DFT results

Calculations on BaSrFe2N6 (Fm-3m) with HSE06 yield a near-Fermi-level density of states (DOS, window half-width ≈ 0.2 eV) of 0.234 states/eV per atom, a spin polarization near the Fermi level of -48.40 % and a largest on-site spin moment of 2.541 Bohr magnetons.